Calculated properties

When the reaction Ta(N(CH3)2)4(NH2)* + H* → Ta(N(CH3)2)3(NH2)* + HN(CH3)2* on N-terminated ε-TaN(10-11) is calculated with rev-vdW-DF2 (remark: a much lower path may exist), the d_TS(Ta-N), breaking bond is 2.58 Å, the TS N···H distance (bond formation) is 1.39 Å, the ν_imag of the transition state (magnitude, slab frozen) is 1379 cm⁻¹, the q_ads(TS), net Bader charge is 0.09 e and the zero-point energy correction to the forward activation energy is -0.03 eV.